{"compound": "ordered HgTe0.25Se0.75", "space_group": "P-43m", "method": "PBE+D3(BJ)", "formation energy [eV per atom]": -0.2}
{"compound": "CaCuS2", "space_group": "P4/mmm", "method": "revPBE", "formation energy [eV per atom]": -0.9}
{"compound": "Ga3Pt", "space_group": "Pm-3n", "method": "DFT (r2SCAN)", "formation energy [eV per atom]": -0.2}
{"compound": "InB2N2P", "space_group": "I-4m2", "method": "DFT (PBE)", "remark": "doubtful: it includes the strain energy of another functional's geometry", "formation energy [eV per atom]": -0.1}
{"compound": "ordered Si0.5Ge0.5O2", "space_group": "I4_1md", "method": "MS2", "remark": "doubtful: it includes the strain energy of another functional's geometry", "formation energy [eV per atom]": -2.1}
{"compound": "ordered TlIn0.5Ga0.5Se2", "space_group": "I-42m", "method": "PET-MAD-S 1.6 (machine-learned potential)", "formation energy [eV per atom]": -0.7}
{"compound": "IrSn2", "space_group": "Fm-3m", "method": "DFT (r2SCAN)", "formation energy [eV per atom]": -0.3}
{"compound": "CaCu2", "space_group": "I4/mmm", "method": "PET-MAD-S 1.6 (machine-learned potential)", "formation energy [eV per atom]": 0.0}
{"compound": "ZrVC2", "space_group": "P4/mmm", "method": "DFT (PBEsol)", "formation energy [eV per atom]": -0.5}
{"compound": "MgTi3B8", "space_group": "P6/mmm", "method": "PET-OMAD-S (machine-learned potential)", "formation energy [eV per atom]": -0.9}
{"compound": "Ta2WRu", "space_group": "P4/mmm", "method": "DFT (r2SCAN)", "formation energy [eV per atom]": -0.3}
{"compound": "RuGe2", "space_group": "I4/mmm", "method": "DFT (r2SCAN)", "formation energy [eV per atom]": 0.1}
{"compound": "Pt2Mo-type VNi2", "space_group": "Immm", "method": "DFT (PBEsol)", "formation energy [eV per atom]": -0.3}
{"compound": "RuMo3N4", "space_group": "P-6m2", "method": "DFT (PBE)", "remark": "doubtful: it includes the strain energy of another functional's geometry", "formation energy [eV per atom]": -0.1}
{"compound": "WSiC2", "space_group": "P6_3mc", "method": "DFT (r2SCAN)", "formation energy [eV per atom]": 0.2}
{"compound": "NbSiC2", "space_group": "P6_3mc", "method": "DFT (PBE)", "remark": "doubtful: it includes the strain energy of another functional's geometry", "formation energy [eV per atom]": 0.1}
{"compound": "AlCoCu2", "space_group": "P4mm", "method": "DFT-LDA", "remark": "doubtful: it includes the strain energy of another functional's geometry", "formation energy [eV per atom]": -0.2}
{"compound": "AlB2-type niobium diboride", "space_group": "P6/mmm", "method": "DFT (PBE)", "formation energy [eV per atom]": -0.7, "observed": "formation enthalpy = -246.9 kJ/mol (hexagonal)"}
{"compound": "LaGeSi", "space_group": "P6_3/mmc", "method": "DFT (PBE)", "formation energy [eV per atom]": -0.6}
{"compound": "LiGaSb", "space_group": "P6_3/mmc", "method": "DFT (PBE)", "remark": "doubtful: it includes the strain energy of another functional's geometry", "formation energy [eV per atom]": -0.3}
{"compound": "Ba2Mg4SbAs3", "space_group": "Cm", "method": "DFT (PBEsol)", "formation energy [eV per atom]": -0.9}
{"compound": "defect chalcopyrite HgAl2S4", "method": "PET-OMAD-S (machine-learned potential)", "formation energy [eV per atom]": -0.8}
{"compound": "YScN2", "space_group": "P3m1", "method": "DFT (PBE)", "remark": "doubtful: it includes the strain energy of another functional's geometry", "formation energy [eV per atom]": -1.7}
{"compound": "Heusler TiRu2Al", "method": "DFT-LDA", "formation energy [eV per atom]": -0.7}
{"compound": "cubic Rb2GeF6", "space_group": "Fm-3m", "method": "optB86b-vdW", "remark": "doubtful: it includes the strain energy of another functional's geometry", "formation energy [eV per atom]": -2.9}
{"compound": "CsCl-type TiOs", "method": "DFT (PBEsol)", "formation energy [eV per atom]": -0.7}
{"compound": "TaRuGe", "space_group": "P4/nmm", "method": "DFT (PBEsol)", "formation energy [eV per atom]": -0.3}
{"compound": "TaNbSi", "space_group": "P3m1", "method": "DFT (PBE)", "formation energy [eV per atom]": 0.0}
{"compound": "Ga2Ge", "space_group": "I4/mcm", "method": "DFT (PBE)", "remark": "doubtful: it includes the strain energy of another functional's geometry", "formation energy [eV per atom]": 0.1}
{"compound": "HfNbGe2", "space_group": "P4/mmm", "method": "DFT (r2SCAN)", "formation energy [eV per atom]": -0.4}
{"compound": "WMoCSi", "space_group": "Pmm2", "method": "r2SCAN+SOC", "formation energy [eV per atom]": 0.1}
{"compound": "SnB3", "space_group": "R-3m", "method": "DFT (PBEsol)", "formation energy [eV per atom]": 0.5}